At the r2SCAN on HSE06 geometries level, a hydrogen–phosphorus defect pair (H_i–P_Si) in zinc blende SiC (3C polytype, charge +1, spin 1/2, about C3v symmetry, nucleus: C with 1 P at 1.77 Å and 3 Si at 1.92 Å, 1.77 Å from the atom with the most spin, mean of 3 alike) (remark: this charge is never the stable one; in a test radical the isotropic part was over 25% off the all-electron value) shows an isotropic ¹³C hyperfine coupling constant of 16.8 MHz and a dipolar ¹³C hyperfine coupling constant T (A∥ = a_iso + 2T) of 4.50 MHz.

At the HSE level, a tin–magnesium defect pair (Sn_C–Mg_C) in C (Fd-3m, cubic) (charge +1, spin 1/2, about Cs symmetry, nucleus: C with 4 C at 1.53 to 1.54 Å, 2.37 Å from the atom with the most spin, mean of 2 alike) shows an isotropic ¹³C hyperfine coupling constant of 8.57 MHz, a dipolar ¹³C hyperfine coupling constant T (A∥ = a_iso + 2T) of 2.31 MHz, a site spin magnetisation (Voronoi-cell integration) of 0.016 electrons, a net s-electron spin within the atom's projector augmented-wave sphere of 0.002 electrons and an atomic p spin population ρ_p (PAW sphere) of 0.011 electrons.